First-principles data

Si₃₂P₄O₇₄ model of phosphosilicate glass with one phosphorus atom per eight silicon atoms, reaction Si-O + H2O → Si-OH + H-O of one molecule with one Si-O bond, attack at the Si of one SiO4 unit, 1.6 Å bond taken as typical, leaving O shared by 2 Si with a bridging angle of 161°
functional: r2SCAN+rVV10
remark: the glass is a bond-switching model
zero-point correction ΔE_ZPE for the intact molecule adjacent to the bond before reaction (vs. isolated molecule and pristine glass): 0.06 eV
zero-point correction to E_TS, with the free gas and the empty glass as reference: 0.08 eV
zero-point contribution to the energy of reaction (referenced to the isolated molecule and pristine glass): 0.13 eV

amorphous Si-O-C network in which 9% of the atoms are C and none are H (model stoichiometry Si₄₂C₁₀O₆₄), reaction Si-O + H2 → Si-H + H-O of one molecule with one Si-O bond, at one Si–O–Si linkage of 125°, 1.7 Å breaking bond selected for a low-energy saddle point, target Si bonded to 3 O and 1 C, leaving O to 2 Si
functional: r2SCAN+rVV10
remark: the glass is a bond-switching model
zero-point correction ΔE_ZPE for the intact molecule adjacent to the bond before reaction (vs. isolated molecule and pristine glass): 0.03 eV
zero-point correction to E_TS, with the free gas and the empty glass as reference: 0.10 eV
zero-point contribution to the energy of reaction (referenced to the isolated molecule and pristine glass): 0.27 eV

amorphous InGaZnO4, reaction In-O + H2O → In-OH + H-O of one molecule with one In-O bond, at one 2.13 Å bond picked for a low transition state, with the attacked In bonded to 5 O, and the leaving O to 1 Ga and 2 In at angles of 94° and 120° to the bond
functional: r2SCAN+rVV10
remark: a learned potential made the glass; other bonds change too
zero-point correction ΔE_ZPE for the intact molecule adjacent to the bond before reaction (vs. isolated molecule and pristine glass): 0.11 eV

amorphous SiCN:H with a hydrogen content of 39 at.% (simulation cell Si₃₆N₂₂C₂₈H₅₄), reaction Si-C + HF → Si-F + H-C of one molecule with one Si-C bond, at one 1.87 Å bond chosen for a low-lying TS, where the attacked Si has 4 C neighbors and the leaving C has 1 H and 3 Si, at 85°, 104° and 123° to the bond
functional: r2SCAN+rVV10
remark: the glass is a bond-switching model
zero-point correction ΔE_ZPE for the intact molecule adjacent to the bond before reaction (vs. isolated molecule and pristine glass): 0.07 eV
zero-point correction to E_TS, with the free gas and the empty glass as reference: -0.06 eV
zero-point contribution to the energy of reaction (referenced to the isolated molecule and pristine glass): 0.13 eV

silicon-rich hydrogenated amorphous silicon nitride (SiN:H) with 13% H (modelled as Si52N56H16), reaction Si-Si + HF → Si-F + H-Si of one molecule with one Si-Si bond, at one 2.6 Å bond picked for a low transition state, with the attacked Si bonded to 2 N and 2 Si, and the leaving Si to 1 N and 3 Si at angles of 109°, 112° and 126° to the bond
functional: r2SCAN+rVV10
remark: the glass is a bond-switching model
zero-point correction ΔE_ZPE for the intact molecule adjacent to the bond before reaction (vs. isolated molecule and pristine glass): 0.06 eV
zero-point correction to E_TS, with the free gas and the empty glass as reference: -0.06 eV
zero-point contribution to the energy of reaction (referenced to the isolated molecule and pristine glass): 0.05 eV

BPSG with an atomic ratio B:P:Si = 3:2:14 (modeled as Si₂₈B₆P₄O₇₅), reaction Si-O + NH3 → Si-NH2 + H-O of one molecule with one Si-O bond, local geometry of one 1.63 Å bond selected for an energetically low transition state: target Si linked to 4 O, outgoing O to 1 P and 1 Si at 151° relative to the reacting bond
functional: r2SCAN+rVV10
remark: the glass is a bond-switching model
zero-point correction ΔE_ZPE for the intact molecule adjacent to the bond before reaction (vs. isolated molecule and pristine glass): 0.14 eV
zero-point contribution to the energy of reaction (referenced to the isolated molecule and pristine glass): 0.06 eV

a-SiOₓ (x = 1.75, Si₄₀O₇₀ model), reaction Si-O + H2O → Si-OH + H-O of one molecule with one Si-O bond, attack at the Si of one SiO4 unit, 1.63 Å bond taken as typical, leaving O shared by 2 Si with a bridging angle of 139°
functional: r2SCAN+rVV10
remark: the glass is a bond-switching model
zero-point correction ΔE_ZPE for the intact molecule adjacent to the bond before reaction (vs. isolated molecule and pristine glass): 0.08 eV

amorphous hydrogenated silicon carbide (a-SiC:H) containing 42 at.% hydrogen (Si₄₀C₄₄H₆₀ model), reaction Si-H + H2 → Si-H + H2 of one molecule with one Si-H bond, for a single site chosen for its low-energy product, bond length 1.5 Å, the Si under attack bound to 1 H and 3 C and the departing H to 1 Si
functional: r2SCAN+rVV10
remark: the glass is a bond-switching model
zero-point correction ΔE_ZPE for the intact molecule adjacent to the bond before reaction (vs. isolated molecule and pristine glass): 0.06 eV

GeS₂ (amorphous), reaction S-S + HF → S-F + H-S of one molecule with one S-S bond, at one 2.05 Å bond picked as typical, with the attacked S bonded to 1 S and 1 Ge, and the leaving S to 2 S at an angle of 107° to the bond
functional: r2SCAN+rVV10
remark: a learned potential made the glass
zero-point correction ΔE_ZPE for the intact molecule adjacent to the bond before reaction (vs. isolated molecule and pristine glass): 0.05 eV
zero-point contribution to the energy of reaction (referenced to the isolated molecule and pristine glass): 0.02 eV

Si₃₀B₈O₇₂ model of borosilicate glass with four B for every 15 Si, reaction B-O + HF → B-F + H-O of one molecule with one B-O bond, at one 1.37 Å bond chosen for a low-energy saddle point, where the B under attack has 3 O neighbours and the leaving O has 1 B and 1 Si, its other bond lying at 124° to this one
functional: r2SCAN+rVV10
remark: the glass is a bond-switching model
zero-point correction ΔE_ZPE for the intact molecule adjacent to the bond before reaction (vs. isolated molecule and pristine glass): 0.07 eV
zero-point correction to E_TS, with the free gas and the empty glass as reference: -0.02 eV
zero-point contribution to the energy of reaction (referenced to the isolated molecule and pristine glass): 0.09 eV

hydrogenated amorphous silicon nitride (a-SiN:H, 20 at.% H, Si₄₄N₆₂H₂₆ supercell), reaction Si-N + H2 → Si-H + H-N of one molecule with one Si-N bond, single typical site: bond length 1.71 Å, Si under attack with 4 N neighbors, departing N with 3 Si neighbors and angles to the bond of 117° and 126°
functional: r2SCAN+rVV10
remark: the glass is a bond-switching model
zero-point correction ΔE_ZPE for the intact molecule adjacent to the bond before reaction (vs. isolated molecule and pristine glass): 0.13 eV

ordinary-density a-SiO₂ constructed with a bond-switching algorithm, reaction Si-O + H2O → Si-OH + H-O of one molecule with one Si-O bond, scissile bond of 1.64 Å chosen to give a low-energy product, attacked Si center 4-fold coordinated by O, departing O 2-fold by Si with a bond angle of 143°
functional: r2SCAN+rVV10
remark: the glass is a bond-switching model
zero-point correction ΔE_ZPE for the intact molecule adjacent to the bond before reaction (vs. isolated molecule and pristine glass): 0.09 eV
zero-point correction to E_TS, with the free gas and the empty glass as reference: 0.00 eV
zero-point contribution to the energy of reaction (referenced to the isolated molecule and pristine glass): 0.10 eV

AlN (amorphous), reaction Al-N + NH3 → Al-NH2 + H-N of one molecule with one Al-N bond, one typical site: 1.84 Å bond, attacked Al with 4 N neighbors, leaving N with 4 Al neighbors, angles to the bond 85°, 126° and 129°
functional: r2SCAN+rVV10
remark: a learned potential made the glass; other bonds change too; includes a lasting rearrangement of the glass
zero-point correction ΔE_ZPE for the intact molecule adjacent to the bond before reaction (vs. isolated molecule and pristine glass): 0.16 eV

Al₂O₃ (amorphous), reaction Al-O + CH3OH → Al-OCH3 + H-O of one molecule with one Al-O bond, for cleavage of one 1.73 Å bond selected for a low transition-state energy, where the attacked Al has 4 O neighbors and the departing O has 3 Al neighbors, with angles of 127° and 134° to the bond at that O
functional: r2SCAN+rVV10
remark: a learned potential made the glass; other bonds change too; includes a lasting rearrangement of the glass
zero-point correction ΔE_ZPE for the intact molecule adjacent to the bond before reaction (vs. isolated molecule and pristine glass): 0.14 eV

amorphous SiOₓ with x = 1.5 (modelled as Si44O66), reaction Si-O + HF → Si-F + H-O of one molecule with one Si-O bond, at one 1.64 Å bond picked as typical, with the attacked Si bonded to 4 O, and the leaving O to 2 Si at an angle of 124° to the bond
functional: r2SCAN+rVV10
remark: the glass is a bond-switching model
zero-point correction ΔE_ZPE for the intact molecule adjacent to the bond before reaction (vs. isolated molecule and pristine glass): 0.07 eV
zero-point contribution to the energy of reaction (referenced to the isolated molecule and pristine glass): 0.11 eV

Si₂N₂O (amorphous), reaction Si-N + H2 → Si-H + H-N of one molecule with one Si-N bond, one typical site, r(Si–N) = 1.73 Å, CN of attacked Si = 1 O + 3 N, CN of leaving N = 3 Si, θ(Si–N–Si) = 86°, 119° from the reacting bond
functional: r2SCAN+rVV10
remark: a learned potential made the glass
zero-point correction ΔE_ZPE for the intact molecule adjacent to the bond before reaction (vs. isolated molecule and pristine glass): 0.18 eV

CaMgSi₂O₆ (amorphous), reaction Si-O + H2O → Si-OH + H-O of one molecule with one Si-O bond, one site selected for a low-lying product, d(Si–O) = 1.91 Å, attacked Si with 5 O neighbors, leaving O with 2 Si and 1 Mg, ∠ at O = 93° and 138° from this bond
functional: r2SCAN+rVV10
remark: a learned potential made the glass; other bonds change too
zero-point correction ΔE_ZPE for the intact molecule adjacent to the bond before reaction (vs. isolated molecule and pristine glass): 0.13 eV
zero-point contribution to the energy of reaction (referenced to the isolated molecule and pristine glass): 0.09 eV

H-containing amorphous SiOCN (11 at.% H, simulated as Si₄₀O₄₀N₁₈C₁₀H₁₄), reaction Si-N + HF → Si-F + H-N of one molecule with one Si-N bond, one typical site, r(Si–N) = 1.72 Å, CN of attacked Si = 2 O + 2 N, CN of leaving N = 3 Si, θ(Si–N–Si) = 118°, 118° from the reacting bond
functional: r2SCAN+rVV10
remark: the glass is a bond-switching model
zero-point correction ΔE_ZPE for the intact molecule adjacent to the bond before reaction (vs. isolated molecule and pristine glass): 0.07 eV

porous organosilicate glass (SiCOH) with a CH3:Si ratio of 2:3 (Si₂₇C₁₈O₄₅H₅₄ model), reaction Si-O + HBr → Si-Br + H-O of one molecule with one Si-O bond, at one Si–O–Si linkage of 128°, 1.64 Å breaking bond selected for a low-energy saddle point, target Si bonded to 3 O and 1 C, leaving O to 2 Si
functional: r2SCAN+rVV10
remark: the glass is a bond-switching model
zero-point correction ΔE_ZPE for the intact molecule adjacent to the bond before reaction (vs. isolated molecule and pristine glass): 0.04 eV
zero-point contribution to the energy of reaction (referenced to the isolated molecule and pristine glass): 0.12 eV

OSG (SiCOH) with one methyl group per three Si atoms (modeled as Si₃₀C₁₀O₅₅H₃₀), reaction Si-O + HF → Si-F + H-O of one molecule with one Si-O bond, attack at the Si of one SiO4 unit, 1.62 Å bond taken as typical, leaving O shared by 2 Si with a bridging angle of 132°
functional: r2SCAN+rVV10
remark: the glass is a bond-switching model
zero-point correction ΔE_ZPE for the intact molecule adjacent to the bond before reaction (vs. isolated molecule and pristine glass): 0.07 eV
zero-point contribution to the energy of reaction (referenced to the isolated molecule and pristine glass): 0.09 eV

fluorinated silica glass (SiOF) at 7 at.% F (simulated as Si₃₆F₈O₆₈), reaction Si-F + NH3 → Si-NH2 + HF of one molecule with one Si-F bond, for a single site chosen for its low-energy product, bond length 1.58 Å, the Si under attack bound to 1 F and 3 O and the departing F to 1 Si
functional: r2SCAN+rVV10
remark: the glass is a bond-switching model
zero-point correction ΔE_ZPE for the intact molecule adjacent to the bond before reaction (vs. isolated molecule and pristine glass): 0.15 eV
zero-point correction to E_TS, with the free gas and the empty glass as reference: 0.06 eV
vibrational zero-point term in the reaction energy (starting from the free molecule and the gas-free glass, ending with the by-product as free gas): -0.04 eV

amorphous La2Si2O7, reaction La-O + H2O → La-OH + H-O of one molecule with one La-O bond, at one 2.51 Å bond picked as typical, with the attacked La bonded to 7 O, and the leaving O to 1 Si and 2 La at angles of 97° and 136° to the bond
functional: r2SCAN+rVV10
remark: a learned potential made the glass; other bonds change too
zero-point correction ΔE_ZPE for the intact molecule adjacent to the bond before reaction (vs. isolated molecule and pristine glass): 0.07 eV
zero-point correction to E_TS, with the free gas and the empty glass as reference: 0.08 eV
zero-point contribution to the energy of reaction (referenced to the isolated molecule and pristine glass): 0.10 eV

Y₂Si₂O₇ (amorphous), reaction Si-O + H2O → Si-OH + H-O of one molecule with one Si-O bond, one site selected for a low-lying product, d(Si–O) = 1.7 Å, attacked Si with 4 O neighbors, leaving O with 2 Si and 1 Y, ∠ at O = 128° and 139° from this bond
functional: r2SCAN+rVV10
remark: a learned potential made the glass; other bonds change too
zero-point correction ΔE_ZPE for the intact molecule adjacent to the bond before reaction (vs. isolated molecule and pristine glass): 0.11 eV
zero-point contribution to the energy of reaction (referenced to the isolated molecule and pristine glass): 0.12 eV

amorphous SiCN:H with a hydrogen content of 21 at.% (simulation cell Si₄₆N₃₂C₂₆H₂₈), reaction Si-C + H2O → Si-OH + H-C of one molecule with one Si-C bond, at one 1.92 Å bond picked as typical, with the attacked Si bonded to 1 H, 1 N and 2 C, and the leaving C to 4 Si at angles of 97°, 111° and 119° to the bond
functional: r2SCAN+rVV10
remark: the glass is a bond-switching model; this glass's gap and easiest reactions may be those of defects
zero-point correction ΔE_ZPE for the intact molecule adjacent to the bond before reaction (vs. isolated molecule and pristine glass): 0.08 eV
zero-point correction to E_TS, with the free gas and the empty glass as reference: -0.03 eV
zero-point contribution to the energy of reaction (referenced to the isolated molecule and pristine glass): 0.09 eV